Calculated properties

LiTl3Zr3S8 in R-3m, rhombohedral / DFT-r2SCAN / effective mass of electrons 0.87 m_0
Mn2NiGaC in P4/mmm, tetragonal / r2SCAN + SOC / MAE density 0.91 MJ/m³ / MCA energy 0.17 meV per magnetic atom